DFT results

At the HSE06 level, neutral antisite titanium on the palladium sublattice (TiPd) in GaPdCoTi (I-4m2) (32 atoms per supercell) shows an electronic density of states near the Fermi level (within about 0.4 eV) of 0.290 states/eV per atom.
According to SG4, gallium on the germanium site (GaGe) (next to 1 Ge and 3 Si) in SnGeSi$_4$ (P3m1) (substituted fraction x = 1/6) has an electronic density of states near the Fermi level (within about 0.4 eV) of 0.101 states/eV per atom.
At the r²SCAN+D3(BJ)-ATM+SOC level, Zr$_5$Ge$_3$ (P6$_3$/mcm) shows an electronic density of states near the Fermi level (within about 0.4 eV) of 0.496 states/eV per atom.
According to PBEsol, Y substituting for Hf (6-fold site) in Hf3Co4Ge2Si2 (C2/m) (1 in 9) has an electronic density of states near the Fermi level (within about 0.4 eV) of 0.650 states/eV per atom.
At the HSE06+D3(BJ) level, SnTaS$_4$ (P2$_1$/m) shows an electronic density of states near the Fermi level (within about 0.4 eV) of 0.187 states/eV per atom.
At the r2SCAN level, phosphorus on the nitrogen site (PN) (site 4 of 5) in Al$_2$B$_5$N$_5$As$_2$ (R3m) (with 20% phosphorus) shows an electronic density of states near the Fermi level (within about 0.4 eV) of 0.087 states/eV per atom.
At the BEEF-vdW level, a neutral Ru-on-Al antisite (next to 4 Al, 2 Ru and 8 Ti) in Ti4TaRu3Al2 (P4mm) (40-atom cell) shows an electronic density of states near the Fermi level (within about 0.4 eV) of 0.820 states/eV per atom.
At the GAM level, Al$_6$Au$_2$Pd (C2/m) shows an electronic density of states near the Fermi level (within about 0.4 eV) of 0.318 states/eV per atom.
At the PBEsol level, gold on the copper site (AuCu) in infinite-layer CuSrO$_2$ (substituted fraction x = 1/8) shows an electronic density of states near the Fermi level (within about 0.4 eV) of 0.191 states/eV per atom.
At the HSE12 level, Mn substituting for Rh in ScRh2NiB (P4/mmm) (1 in 12) shows an electronic density of states near the Fermi level (within about 0.4 eV) of 0.129 states/eV per atom, a spin polarisation of the electronic states near the Fermi level of -39.52 %, a M$_{tot}$ per cell of 2.311 μ_B and a maximum local spin moment of 3.017 μ_B.
According to rSCAN, Pd$_5$RuNb$_2$ (Pbam) has an electronic density of states near the Fermi level (within about 0.4 eV) of 0.614 states/eV per atom.
At the PBEsol level, silver on the rhodium site (AgRh) in Al$_3$Cu$_2$RhHf$_3$ (P31m) (substituted fraction x = 1/6) shows an electronic density of states near the Fermi level (within about 0.4 eV) of 0.598 states/eV per atom.